Gd₃MoO₆ (R3̄) by r2SCAN (remark: doubtful: it includes the strain energy of another functional's geometry) → formation energy -3.3 eV per atom
ZrTiC (C2/m) by r2SCAN+SOC → formation energy -0.7 eV per atom
Sr₃P₂ (C2/m) by PET-OMat-S (machine-learned potential) → formation energy -1.1 eV per atom [experiment: Sr3P2 (phase not stated): formation enthalpy = -152 kcal/mol, or -1.32 eV/atom (298 K)]
BeZnPb₂P₂As₂ (P1) by optB86b-vdW (remark: doubtful: it includes the strain energy of another functional's geometry) → formation energy 0.0 eV per atom
LuSc3Zn2In2 (I4mm) by HSE06 → formation energy -0.5 eV per atom
Hf₂PdAg₃ (P4mm) by r2SCAN+D3(BJ)+SOC → formation energy -0.2 eV per atom
NaAlSbH (P6₃mc) by r2SCAN+D3(BJ) → formation energy -0.4 eV per atom
InAl2B2As5 (R3m) by PBEsol → formation energy 0.0 eV per atom
Heusler TiPd₂Sn (Fm3̄m) by vdW-DF3-opt2 → formation energy -0.6 eV per atom
Zr₃Pt₃Ge₂C (I4̄m2) by mBEEF → formation energy -0.7 eV per atom
Li₂ZnSnSe₂Te₂ (C2) by LDA → formation energy -0.6 eV per atom
AsSb₃Se₄Te₂ (Pm) by PET-OMat-S+D3(BJ) (machine-learned potential) → formation energy -0.2 eV per atom
In₂SMoO₈ (Cmmm) by r2SCAN+D3(BJ) → formation energy -1.5 eV per atom
Pd4Cu2InSn (Cmmm) by LAK (remark: doubtful: it includes the strain energy of another functional's geometry) → formation energy -0.3 eV per atom
Na2RuBr6 (R-3) by HSE06 (remark: doubtful: it includes the strain energy of another functional's geometry) → formation energy -1.0 eV per atom
MgRhGa (P6̄2m) by BLYP → formation energy -0.6 eV per atom
Sr₂GaNbO₆ (I4/m) by HSE06 → formation energy -2.8 eV per atom
In₃Ga₂Al₂As₇ (I4̄m2) by HSE06 → formation energy -0.4 eV per atom
SnPt₂S₂Te₂Se₂ (Cm) by rVV10 → formation energy -0.4 eV per atom
YRh₂B₂ (Fddd) by LAK (remark: doubtful: it includes the strain energy of another functional's geometry) → formation energy -0.7 eV per atom
ordered Ta₀.₅Nb₀.₅W (C2/m) by SevenNet-l3i5 (machine-learned potential) → formation energy -0.1 eV per atom
Ir₃PtGe₄ (P4/mmm) by PET-OMAD-S (machine-learned potential) → formation energy -0.1 eV per atom
Ca₃MgSe₄ (Imm2) by r2SCAN → formation energy -2.0 eV per atom
NbV2Au3 (P4/mmm) by MACE-MPA-0 (machine-learned potential) → formation energy 0.0 eV per atom
Ti2HfZn3 (P4/mmm) by rev-vdW-DF2 (remark: doubtful: it includes the strain energy of another functional's geometry) → formation energy -0.2 eV per atom
HfFe₄Pd (F4̄3m) by MACE-MPA-0 (machine-learned potential) → formation energy -0.2 eV per atom
RhPdAs (P4/nmm) by SOGGA11 → formation energy -0.5 eV per atom
RuWO₅ (Amm2) by optB88-vdW (remark: doubtful: it includes the strain energy of another functional's geometry) → formation energy -1.6 eV per atom
Ti₃Zn₂Al (Cmmm) by r2SCAN+D3(BJ) → formation energy -0.3 eV per atom
AlInGa₄P₂Sb₄ (Cm) by LDA (remark: doubtful: it includes the strain energy of another functional's geometry) → formation energy -0.1 eV per atom
CdTl₄P₄S (R3m) by WC → formation energy 0.1 eV per atom
HfPdZn2 (F-43m) by r2SCAN → formation energy -0.4 eV per atom